First-principles data

Crystal, System, Functional, Remark, avg. bond length (stretching bonds) [Å]
OH-terminated amorphous SiO2 (4.1 OH nm⁻²), "band of the C-H stretch of CH2 bonded to C and N (the lower in wavenumber of 2 such; one mode per cell) at the reacting site after the step O-H* + Hf(NEtMe)4 → O-Hf(NEtMe)3* + HNEtMe, in-plane cell area of 1.5 nm²", rev-vdW-DF2, "one small patch, and a learned potential made the glass; the product may have lower forms", 1.112
"Si(110), with one H on each top Si atom", "band of the antisymmetric Si-C stretch of CH3 bonded to Si (mixed with the rock of CH3 bonded to Si; one mode per cell) at the reacting site after the step Si-H* + SiMe3(NMe2) → Si-SiMe3* + HNMe2, 1.3 nm² cell", rev-vdW-DF2, the product may have lower forms, 1.887